Simulation summary

Si-site C complexed with H in the vicinity of the interface between SiO2 and basal-plane 4H-SiC, at a depth of 1.4 Å in 4H-SiC, measured from interface 2 between its C face (000-1) and SiO2
functional: r2SCAN
remark: one site in one model; not checked against measurements
binding energy (positive if bound) relative to interstitial H 7.0 Å into the 4H-SiC (Fermi level at mid-gap of 4H-SiC): 1.77 eV
binding energy (positive if bound) relative to interstitial H 7.0 Å into the 4H-SiC (Fermi level at the CBM of 4H-SiC): 0.94 eV